First-principles data

According to r²SCAN+D3(BJ), Mg4Cl3FAt4 (I-42m) has a formation energy of -1.61 eV/atom.
According to PBEsol, ordered MoAs$_{0.5}$P$_{0.5}$ (Pmn2$_{1}$) has a formation energy of -0.48 eV/atom.